Simulation summary

neutral Ge atom interacting with a neutral Br atom in vacuum, lowest electronic state found, head-on collision, by centre-of-mass energy | scalar-relativistic Hartree-Fock (remark: not checked against measurements) | apsis of the collision at 1000 eV 0.603 Å | apsis of the collision at 3000 eV 0.4193 Å
reaction Mo(acac)3(g) + 15/2 CH3CH(CH3)OH(g) → Mo(s) + 15/2 CH3C(CH3)O(g) + 2 CH3CHO(g) + 4 CO(g) + 7 CH4(g), acac: acetylacetonate | ωB97M(2) with measured sublimation enthalpies (remark: the same calculation in ωB97M-V missed its lab check) | Δ_rH(298 K) 3.32 eV
InP (F-43m) with Si replacing 1.56% of the P atoms (3.1×10²⁰ cm⁻³), periodic array of neutral dopants, at the undoped r2SCAN+rVV10 lattice, no spin-orbit coupling | LAK on r²SCAN geometries (remark: not checked against measurements) | distance of the Fermi level below the top of the valence band when as many holes are added to the undoped host's rigid bands 0.106 eV | rigid-band density of states at the Fermi level of the undoped host at the same hole concentration 4.4e+21 per eV per cm³
amorphous In-Ga oxide (In:Ga = 1:5), Ga atom (bonded to 4 O; 3.22 Å from the defect) at interstitial H (charge -1; as H on metal; nearest metals Ga at 1.7 Å, In at 2.0 Å, Ga at 3.1 Å, Ga at 3.2 Å and Ga at 3.2 Å) | DFT-r2SCAN (remark: not checked against measurements; a learned potential made the glass; usually not the lowest form at this charge; includes a lasting rearrangement of the glass; without the cell's charged background, about 0.2 eV higher per unit of positive charge; with the core hole its sign may differ) | Ga 1s binding energy shift without final-state effects, relative to the Ga average in the defect-free film -0.43 eV | initial-state Ga 1s core-level binding energy shift relative to the same atom in the defect-free structure -0.11 eV
L21 Ni2HfAl, averaged over orientations, single crystal with fully diffuse surfaces | r²SCAN + spin-orbit coupling + a Boltzmann size-effect model (remark: not checked against measurements; its bulk resistivity comes from a calculation that missed its lab check) | resistivity at 295 K for a film thickness of 5 nm 50.2 micro-ohm cm | resistivity at 295 K for a film thickness of 10 nm 44.3 micro-ohm cm | resistivity at 295 K for a film thickness of 20 nm 41.6 micro-ohm cm | resistivity at 295 K for a film thickness of 50 nm 40.1 micro-ohm cm
gas-phase electron-impact dissociative ionization e + WClBr2 → WBr2⁺ + Cl + 2e | PBE0-D3(BJ)//ωB97X-D3(BJ) (remark: not checked against measurements) | thermochemical threshold E_th(0 K) 12.28 eV
the aqueous oxidation of the Si-Ge bond of Si(OSiH3)3-GeH3 (a cluster model of SiGe under its native oxide) by HO2⁻, 3 further explicit waters, etchant at 1 mol/L, multistep oxidation | ωB97M-V/C-PCM//B3LYP-D4 (remark: this method missed its lab check; the change with temperature is unreliable; ωB97M-V's barriers for Ge and SiGe are far above those from measured etch rates) | lg(k/s⁻¹) per bond from Eyring theory at 80 °C and c(etchant) = 1 mol/L 6.3
amorphous InGaZnO_x (In/Ga/Zn molar ratio 3/1/2), O atom (bonded to 3 In and 1 Zn; to 2 In and 1 Zn without the defect; 2.83 Å from the defect) at interstitial H (charge +1; as a hydroxyl; nearest metals Zn at 2.2 Å, Ga at 2.5 Å, Ga at 2.8 Å, Zn at 2.8 Å and In at 3.0 Å) | DFT-r2SCAN (remark: such values missed their lab check; a learned potential made the glass) | ¹⁷O quadrupolar coupling constant C_Q -3.14 MHz | η (EFG) 0.89
aqueous reaction Si(OH)F2-OH + H3PO4 (Si-O bond cleavage), 3 further explicit waters, etchant at 1 mol/L, associative path | r²SCAN-D4/SMD//B3LYP-D4 (remark: this method missed its lab check) | ΔG‡ at 25 °C (maximum rise in G from the reactants or any prior minimum) 29.0 kJ mol⁻¹ | lg(k/s⁻¹) per bond from Eyring theory at 25 °C and c(etchant) = 1 mol/L 7.7
RuO(Me-amd)* → RuO* + Me-amd* over Ru(10-15), Me-amd: N,N'-dimethylacetamidinate | harmonic transition-state theory on rev-vdW-DF2 (remark: this method missed its lab check on barriers; the barrier may be too low, as DFT didn't follow the whole path) | log10 of the forward rate coefficient in s⁻¹ at 200 °C 5.2 | log10 of the forward rate coefficient in s⁻¹ at 300 °C 6.6 | log10 of the forward rate coefficient in s⁻¹ at 400 °C 7.6 | log10 of the site-normalized backward rate constant in s⁻¹ at unit coverages, 300 °C 2.5
hydroxylated monoclinic ZrO2(-111), with 4.5 bridging OH per nm², HfCl4 adsorbed, 1.33 nm² cell | r²SCAN+rVV10 (remark: includes a rearrangement of the surface) | Δμ per cell on adsorption (positive for positive end outward) -0.83 e Å | zero-point energy correction to the adsorption energy 0.01 eV | harmonic-limit adsorption entropy at 250 °C, 1 bar -181 J/(mol K)
an isolated pair of neutral Rb and Ag atoms, lowest electronic state found, spin-unrestricted | scalar-relativistic MP2 (remark: unlike r2SCAN's) | N_α − N_β at R = 0.45 Å 2 | N_α − N_β at R = 0.5 Å 0.00 | N_α − N_β at R = 0.6 Å 0.00 | N_α − N_β at R = 0.7 Å 0.00